Computed values

With rev-vdW-DF2, we obtain for Al(CH3)3 on Al/Sc-terminated Al3Sc(111) with preadsorbed acac (2.5 nm⁻²) (2.03 nm² cell, acac: acetylacetonate) (remark: this method missed its lab check on clean surfaces; the layer rearranges into a higher form than its reference, and a lower one may exist) a surface binding energy of the adsorbate, Eb (negative if bound) of -0.89 eV.
With rev-vdW-DF2, we obtain for CO2 adsorbed on bare CoSi2(111), ending in a Si-Co-Si trilayer (coverage 0.91 per nm², intact) a length of the shortest adsorbate-to-surface C-Co bond of 1.86 Å.
With rev-vdW-DF2, we obtain for MeSH adsorbed on bare RuO2(110) (coverage 0.85 per nm², intact) (remark: at best metastable, as a reacted form is lower in r2SCAN+rVV10) a length of the shortest adsorbate-to-surface S-Ru bond of 2.42 Å.
Calculations on interstitial O in InGaZnO4 [P2/m] (with its cations ordered, net spin 1 μB at charge +1 and 0 μB at charge 0) with DD-r²SCAN yield a total mass-weighted distortion ΔQ (+1/0) of 3.17 amu^½ Å and a ΔR_max between charge states +1 and 0 of 0.13 Å.
With LDA, we obtain for antiparallel bilayer HfSe2 sliding from AbC AcB to AbC BaC stacking (P = 1 GPa along the layer normal, ABC notation starting at the bottom, uppercase for anion sites) (remark: not checked against measurements) a FK-model line energy of a shear stacking boundary of 0.776 eV/nm, a Frenkel-Kontorova tensile soliton energy of 1.216 eV/nm and a tensile domain-wall width w from the Frenkel-Kontorova (FK) model of 5.83 nm.
Calculations on a freestanding corundum-type Ga2O3 (α phase, R-3c) nanosheet with (01-12) faces and a thickness of 7 cation layers (indexing cell: 5.0 × 5.0 × 13.4 Å, adsorbates: none) with r²SCAN+rVV10 (remark: not checked against measurements; the k-mesh can miss a band edge) yield an ionization energy of the surface with the higher vacuum level of 7.56 eV, an E_vac − E_VBM at the surface with the lower E_vac of 6.24 eV, an EA (higher-vacuum-level surface) of 5.27 eV, an electron affinity χ at the face with the lower vacuum level of 3.95 eV and a calculated band gap (counting any surface states) of 2.3 eV.
With rev-vdW-DF2, we obtain for AlMe3 adsorbed on bare W(110) (coverage 0.88 per nm², intact) (remark: the same calculation in r2SCAN+rVV10 missed its lab check; counts from the monomer, though the vapour can be largely dimers; at best metastable, as a reacted form is lower in r2SCAN+rVV10) an adsorption energy, negative when adsorption is favourable of -1.88 eV.
With PBEsol on HSE06 geometries, we obtain for substitutional Cu (CuC) in C (carbon) [Fd-3m] (charge -2, spin 1/2, about Cs symmetry, nucleus: Cu with 6 C at 1.78 to 2.49 Å, part of the defect and with the most spin) (remark: transition-metal guests' couplings missed their lab check; the orbital term is left out, and may be large) a dipolar ⁶³Cu hyperfine coupling A_dip (A∥ = A_iso + 2A_dip) of 166 MHz.
Calculations on an isolated pair of neutral C and Fe atoms (lowest electronic state found, spin-unrestricted) with scalar-relativistic r²SCAN yield a ⟨S^2⟩ at 0.8 Å separation of 0.00, a ⟨S^2⟩ at 0.9 Å separation of 2.00, a ⟨S^2⟩ at 1 Å separation of 2.00, a ⟨S^2⟩ at 1.1 Å separation of 2.01, a ⟨S^2⟩ at 1.2 Å separation of 2.01 and a ⟨S^2⟩ at 1.3 Å separation of 2.03.
With r²SCAN+rVV10, we obtain for a 90° ferroelectric domain wall lying in the (011) plane of Pca2_1 ZrO2 in the head-to-tail configuration (a twin that exchanges b and c, by the operation (a,c,-b)) a d_mean(Zr) inside a domain of 2.160 Å, an average length of the bonds formed by Zr at the domain boundary of 2.177 Å and a Zr mean bond length (moving domain wall, transition state) of 2.189 Å.
Calculations on the cleavage of the Ge–O bond by aqueous HF2⁻ in the Ge(OH)F2-OGe(OH)3 cluster model of GeO2 (explicit solvation by 3 further H2O, 1 mol dm⁻³ etchant, by an associative mechanism) with ωB97M-V/SMD//B3LYP-D4 (remark: this method missed its lab check) yield an electronic energy ΔE of the prereaction complex referenced to the free reactants of -69.5 kJ mol⁻¹, an electronic energy of the first transition state (Ge–F bond formation with hydrogen transfer) with respect to the isolated reactants of -63.8 kJ mol⁻¹, an electronic energy of adduct IM1 with respect to the separated reactants of -117.6 kJ mol⁻¹, an electronic energy of the second transition state relative to the separated reactants (Ge-F forms and H transfer) of -100.3 kJ/mol, an E_elec rel. to isolated reactants (2nd intermediate, adduct) of -139.8 kJ mol⁻¹ and a TS3 electronic energy (H transfer, vs. free reactants) of -126.4 kJ mol⁻¹.
Calculations on self-trapped holes (a peroxide at charge +2) in amorphous In-Ga-Zn oxide (In:Ga:Zn = 4:2:3) (on atoms within a few Å of an O site at the top of the valence band, originally bonded to Zn at 1.90 Å, In at 2.04 Å, In at 2.17 Å) with HISS (remark: a learned potential made the glass; not checked against measurements, and a related check on crystals missed; a single hole may be bound too weakly; one site in one model) yield a charge-state transition level (2+/+) under the CBM of 1.08 eV, a charge-state transition level (+/0) under the CBM of 1.95 eV, a charge-state transition level (2+/+) referenced to the VBM of 1.94 eV and a charge-state transition level (+/0) referenced to the VBM of 1.07 eV.
Calculations on H at an interstitial site (H_i) in zinc-blende aluminium arsenide [F-43m] (energetically preferred configuration in each charge state) with r2SCAN (remark: not checked against measurements) yield a charge-state transition level (+/-) referenced to the VBM of 0.81 eV, a pressure coefficient of the (+1/-1) transition level relative to the valence band maximum of -31 meV/GPa and a d(EC − ET)/dp, +1/-1 level of 12 meV/GPa.
Calculations on manganese impurity at the (10-12)[1-210] symmetric tilt boundary in hexagonal close-packed ruthenium (replacing ruthenium 1.3 Å from the grain-boundary plane, one solute atom for every 0.69 nm²) with r2SCAN (remark: this method missed its lab check) yield a solute segregation energy, referenced to a substitutional site in bulk Ru (negative values favour segregation) of -0.19 eV.
With scalar-relativistic r²SCAN, we obtain for an isolated pair of neutral In and Cs atoms (lowest electronic state found, spin-unrestricted) (remark: spin-contaminated, so the true ground state's may differ) a number of unpaired electrons (nα − nβ) at r = 0.6 Å of 0.00 and a number of unpaired electrons (nα − nβ) at r = 0.8 Å of 2.
Calculations on the band of the torsion of OH bonded to Si (one mode per cell) at the reacting site before the step O-Hf(C5H5)(NMe2)2* → O-HfH(C5H5)(NMe2)* + MeN=CH2 (earlier: HfCp(NMe2)3 binds at O-H and loses NMe2 as HNMe2) on α-cristobalite SiO2(101) with 4.9 single silanols per nm² (1.6 nm² cell) with r²SCAN+rVV10 (remark: such values missed their lab check in r2SCAN+rVV10) yield a harmonic normal-mode frequency of 1019 cm⁻¹ and a harmonic wavenumber with deuterium substituted for hydrogen of 728 cm⁻¹.
With B3LYP-D4/C-PCM, we obtain for transition state 2 of the aqueous SiF3-NHSiH3 + HCl reaction (Si-N cleavage, silicon nitride cluster model) (3 further explicit waters, etchant at 1 mol/L, its parts already together, associative path; at this point: 2 H transfers) a silicon–nitrogen separation along the bond to the leaving group of 1.771 Å and an imaginary frequency magnitude of 912 cm⁻¹.
With DD-RSH-CAM, we obtain for a Fe atom occupying a Ta lattice site (FeTa) in orthorhombic tritantalum pentanitride (Wyckoff position 4c, coordinated by 6 N at an average distance of 2.08 Å) (remark: less sure for a partly filled d or f shell; a charge may not be stable; this method missed its lab check) a charge-state transition level (4+/3+) referenced to the VBM of 0.01 eV and a charge-state transition level (4+/3+) under the CBM of 2.29 eV.
With r²SCAN+rVV10, we obtain for the reaction Si2H5* + H* → SiH2* + SiH4(g) (elimination from an adsorbed fragment; the group's SiH3 leaves with the other site's H) at neighbouring atoms of two dimers in one row (Ge-Si2H5 and Ge-H) on hydrogen-passivated (2×1) reconstruction of the silicon (001) surface, outside the reaction site (slab model with a 2.36 nm² lateral cell) a ZPVE correction to the activation barrier of -0.08 eV and a ΔE_ZPE of the reaction, with the products at infinite separation of -0.04 eV.
Calculations on rutile TiO2 with 2 Ti replaced by Al and 1 oxygen vacancy in a supercell of 16 formula units (most stable configuration found, (100)-oriented film, +1% in-plane biaxial strain, P1 symmetry, axes of the ideal rutile cell) with PBEsol (remark: not checked against measurements; the rutile cell can't hold a distortion that may lower it; undoped rutile TiO2 comes out much too soft; includes local shifts around the defects) yield a polar displacement parallel to a averaged over titanium sites of 0.037 Å, a b component of the average Ti polar displacement of 0.039 Å and a mean polar displacement Δ_Ti along c of 0.058 Å.
With scalar-relativistic ωB97M-V, we obtain for a two-atom system of uncharged Na and Al in free space (lowest electronic state found, classical scattering, repulsive part of the potential, vs. center-of-mass energy) (remark: not checked against measurements) a transport cross-section σtr at E = 100 eV of 2.32 Å², a transport cross-section σtr at E = 300 eV of 1.31 Å², a transport cross-section σtr at E = 1000 eV of 0.529 Å² and a transport cross-section σtr at E = 3000 eV of 0.210 Å².
With r2SCAN, we obtain for an In atom (bonded to 6 O; 3.61 Å from the defect) at interstitial H (charge -1; as H on metal; nearest metals In at 1.8 Å, Ga at 1.8 Å, In at 3.1 Å, Ga at 3.1 Å and In at 3.4 Å) in amorphous oxide with a metal composition of In:Ga:Zn = 3:1:1 (remark: not checked against measurements; a learned potential made the glass; usually not the lowest form at this charge; without the cell's charged background, about 0.2 eV higher per unit of positive charge; with the core hole its sign may differ) an In 1s binding energy shift without final-state effects, relative to the In average in the defect-free film of -0.69 eV and an initial-state indium 1s core-electron binding energy minus that of the same atom without the defect of -0.32 eV.
Calculations on tricarbonyl(trimethylenemethane)ruthenium adsorbed on a full inhibitor layer of butyltrihydroxysilane (bound by Si(nBu)(OH)3 + NH2* → SiC4H11O3* + NH3; 3.4 per nm²) on amorphous Si3N4 with 4.3 NH2 and 4.3 NH per nm² (1.16 nm² cell, gas at 10 Pa) with transition-state theory on optB88-vdW//r²SCAN+rVV10 (remark: not checked against measurements; one patch of a glass that a learned potential made; the slab has a lower form; with estimated vibrations) yield a log10(θ) at adsorption-desorption equilibrium for the intact molecule, 250 °C, reactions ignored of -7.5.
With optB88-vdW//rev-vdW-DF2, we obtain for the reaction COOH* → CO* + OH* on Mo/N-terminated β-Mo2N(001) (remark: the same calculation in rev-vdW-DF2 missed its lab check) an activation barrier relative to the adsorbed reactant of 0.13 eV.